At the rev-vdW-DF2 level, an ordered monolayer of the sulfonic acid C8H18O3S (R-SO3H → RSO3* + H*, R = octyl, H* on a surface anion) on bare tetragonal SrTiO3(001), SrO-ended (remark: not checked against measurements; a small difference, which magnifies errors) shows a reaction energy per added molecule (on going from 2.20 to 3.30 per nm², negative if favourable) of -3.2 eV and a reaction energy per added molecule (on going from 3.30 to 4.95 per nm², negative if favourable) of -2.4 eV.

At the BEEF-vdW on rev-vdW-DF2 geometries level, an ordered monolayer of the carboxylic acid C19H38O2 (R-COOH → RCOO* + H*, R = octadecyl, H* on a surface anion) on clean β-Ga₂O₃ (010) surface (remark: not checked against measurements; the uncoated surface has a lower, rebuilt form; a small difference, which magnifies errors) shows a reaction energy per added molecule (on going from 1.46 to 2.91 per nm², negative if favourable) of -2.9 eV and a reaction energy per added molecule (on going from 2.91 to 4.37 per nm², negative if favourable) of -3.1 eV.

According to BEEF-vdW on rev-vdW-DF2 geometries, an ordered monolayer of the carboxylic acid C7HF5O2 (R-COOH → RCOO* + H*, R = pentafluorophenyl, H* on a surface anion) on clean (1̄11) surface of monoclinic ZrO₂ (remark: not checked against measurements; a small difference, which magnifies errors) has a reaction energy per added molecule (on going from 2.25 to 3.38 per nm², negative if favourable) of -2.3 eV.

At the rev-vdW-DF2 level, an ordered monolayer of the phosphonic acid C11H25O4P (R-PO(OH)2 → RPO3H* + H*, R = 11-hydroxyundecyl, H* on a surface anion) on bare AlN(10-10) (remark: not checked against measurements; a small difference, which magnifies errors; at one density or more, protons moved, so the layer isn't quite the equation's product) shows a reaction energy per added molecule (on going from 2.59 to 3.24 per nm², negative if favourable) of -7.4 eV.

At the optB88-vdW on rev-vdW-DF2 geometries level, an ordered monolayer of the thiol C11H24OS (R-SH → RS* + H*, R = 11-hydroxyundecyl, H* on a surface anion) on clean wz-ZnO(101̄0) surface (remark: not checked against measurements; a small difference, which magnifies errors) shows a reaction energy per added molecule (on going from 2.98 to 3.98 per nm², negative if favourable) of -3.1 eV and a reaction energy per added molecule (on going from 3.98 to 4.47 per nm², negative if favourable) of -2.7 eV.

At the BEEF-vdW on rev-vdW-DF2 geometries level, an ordered monolayer of the carboxylic acid C12H25NO2 (R-COOH → RCOO* + ½ H2, R = 11-aminoundecyl) on clean Pt(111) (remark: not checked against measurements; a small difference, which magnifies errors) shows a reaction energy per added molecule (on going from 3.75 to 4.28 per nm², negative if favourable) of 1.3 eV and a reaction energy per added molecule (on going from 4.28 to 5.00 per nm², negative if favourable) of -1.0 eV.

According to optB88-vdW on rev-vdW-DF2 geometries, an ordered monolayer of the alcohol C10H5F17O (R-OH → RO* + ½ H2, R = 1H,1H,2H,2H-perfluorodecyl) on bare (110)-oriented RuAl surface (remark: not checked against measurements; r2SCAN+rVV10's magnetism here may be an artefact; a small difference, which magnifies errors) has a reaction energy per added molecule (on going from 2.28 to 2.66 per nm², negative if favourable) of -2.4 eV and a reaction energy per added molecule (on going from 2.66 to 3.19 per nm², negative if favourable) of -2.6 eV.

At the BEEF-vdW on rev-vdW-DF2 geometries level, an ordered monolayer of the phosphonic acid C4H11O3P (R-PO(OH)2 → RPO3H* + ½ H2, R = butyl) on bare (100)-oriented TiC surface (remark: not checked against measurements; a small difference, which magnifies errors) shows a reaction energy per added molecule (on going from 3.06 to 3.57 per nm², negative if favourable) of -1.4 eV and a reaction energy per added molecule (on going from 3.57 to 4.29 per nm², negative if favourable) of -1.4 eV.